Calculated properties

crystal  symmetry  system  expt.  method  remark  result
AsP3S6  P21/m  -  -  HSE06+D3  -  ΔHf -0.17 eV atom⁻¹
Ca3 Se2 Te1  Immm  -  -  HSE06  -  calculated minimum direct energy gap 3.00 eV; calculated band gap in the presence of spin-orbit coupling 2.33 eV
zincblende SiC  -  -  -  DD-RSH-CAM  -  calculated DD-RSH-CAM minimum direct gap minus fundamental gap 3.50 eV
AlV2O4  R-3m  -  -  r²SCAN  the magnetic order is undecided  site magnetic moment (max.) 1.80 μ_B; net magnetization 0.00 T; magnitude of the spin polarisation of the Fermi-level density of states 66 %
Cd1 Hg1 N8 Ti9 Zn2  R3m  -  -  r²SCAN  -  ΔHf -1.51 eV atom⁻¹
Fe1 Hf1 O6 Sr2  C2/m  -  -  HSE06  -  calculated minimum direct energy gap 1.00 eV
ordered Hf0.25Zr0.75SnO3  Pc  -  -  G0W0@r2SCAN (with r2SCAN's spin-orbit coupling added)  -  minimum vertical band gap from one-shot GW with spin-orbit coupling 2.28 eV; calculated energy difference between the lowest direct and fundamental quasiparticle gaps (G₀W₀ including spin–orbit coupling) 0.03 eV
Mg5 O9 Zn4  Cmc21  -  -  r²SCAN  -  bulk modulus 135 GPa
Al1 Na1 Ni2 Rb1 Rh2 Si3  P4mm  -  -  r2SCAN+rVV10  -  ΔHf -0.46 eV atom⁻¹
Au2 Ge2 Li3  R-3m  -  -  r²SCAN  -  bulk modulus 60 GPa
Os1 Te1 Zr1  F-43m  -  -  HSE06  -  calculated VBM–CBM gap 0.81 eV
YTaN2  Pnma  -  -  r²SCAN  -  crystallographic density Dx 9.86 g/cm3; energy above the convex hull of competing phases 26 meV atom⁻¹; cohesive energy 7.05 eV atom⁻¹; density of states at the Fermi level 0.10 per eV per atom
willemite-type Zn2GeO4  -  -  density 4.823 g/cm³ (R-3)  r2SCAN+rVV10  -  crystallographic density Dx 4.82 g/cm3; energy above the convex hull of competing phases 38 meV atom⁻¹; cohesive energy 4.46 eV atom⁻¹
Mn1 N1  P4  -  -  r²SCAN  -  crystallographic density Dx 6.13 g/cm3; energy above the convex hull of competing phases 17 meV atom⁻¹; cohesive energy 4.58 eV atom⁻¹; density of states at the Fermi level 0.28 per eV per atom
B4 Hf3 N1  P63/mmc  (10-13) face  -  r²SCAN  -  surface energy 2.99 J m⁻²
Ag1 Al1 In1 Li1 O4  P21/m  cadmium dopant on an indium site  -  the study of a defect (r2SCAN, against HSE06's band edges)  -  E_f(defect) at EF = (EV + EC)/2 for the most favorable chemical potentials 0.50 eV